One impact of a neutral 50 eV Ar atom on F- and NH-containing amorphous Si3N4 after atomic rearrangement (incident at 55° from the normal, on a line that passes 0.90 Å from H 0.7 Å above the top and 0.89 Å from N at the top, slab at 0 K) was studied in r²SCAN molecular dynamics (remark: not checked against measurements; one trajectory, not a mean; a learned potential made the glass), where its angular deflection of the scattered argon from its initial direction equals 102 deg.